Computed values

CaMgScWO6 (space group #8); HSE06; V/N: 11.5 Å^3/atom
N2O (space group #62), at a pressure of 1 GPa; PBEsol+D3(BJ); V/N: 13.7 Å^3/atom
BaLaPd2Ga2 (space group #164); SCAN+rVV10; V/N: 24.5 Å^3/atom
Ni2CuZn5 (space group #139); HSE06; V/N: 12.7 Å^3/atom
InBSb2 (space group #115); r2SCAN+D4; V/N: 25.5 Å^3/atom
Li5NBr2 (space group #71), at a pressure of 8 GPa; MACE-MPA-0 (machine-learned potential); V/N: 13.9 Å^3/atom
LuO3 (space group Cmcm), +1% biaxial strain in the (001) plane; r2SCAN+rVV10; V/N: 11.1 Å^3/atom
La4S2TeSeH4 (space group C2/m), +0.75% biaxial strain in the (010) plane; SevenNet-0 (machine-learned potential); V/N: 19.8 Å^3/atom